1. amorphous HfO2 with 6.7 OH per 100 Å² of surface, (cyclopentadienyl)tris(dimethylamido)hafnium adsorbed on a full inhibitor layer of 1-octanethiol (bound by OctSH + OH* → C8H17S* + H2O; 4.2 per nm²), less one molecule per cell,, 1.19 nm² cell: transition-state theory on rev-vdW-DF2//r²SCAN+rVV10 (remark: not checked against measurements; one patch of a glass that a learned potential made; with estimated vibrations) activation energy of non-dissociative desorption at 250 °C (Arrhenius) 0.66 eV, log10 of the rate coefficient for molecular desorption in s⁻¹ at 150 °C 11.2, log10 of the rate coefficient for molecular desorption in s⁻¹ at 250 °C 12.7
2. bare TiN(100) surface, reaction C2H5S* → C2H5* + S* at a full inhibitor layer of diethyl disulfide (bound by Et2S2 → 2 C2H5S*; 2.8 per nm²), 1.78 nm² cell: rev-vdW-DF2//r²SCAN+rVV10 (remark: r2SCAN+rVV10 missed its lab check on layers' densities and losses; a lower path may exist) activation energy barrier 1.94 eV